First-principles data

Compound  Symmetry  Theory  Remark  Formation energy from the elements [eV per atom]
HfZrNi4  F-43m  TM  -  -0.44
Co₂AgGa₂ intermetallic  No. 164  PET-OMat-S (machine-learned potential)  -  0.09
ordered In₀.₅Ga₀.₅S  No. 46  DFT (PBEsol)  -  -0.54
TaZrCGe  No. 187  TM  -  -0.78
Au₅Sn₂ intermetallic  No. 123  DFT-LDA  doubtful: it includes the strain energy of another functional's geometry  -0.02
BeNaAgSiSe4  I-4  PET-OMat-S (machine-learned potential)  -  -0.60
ordered Ga₀.₂Al₀.₈N  No. 44  r2SCAN meta-GGA  -  -1.47
Ge₄SnSe₃Te₂  No. 160  DFT (PBEsol)  -  -0.22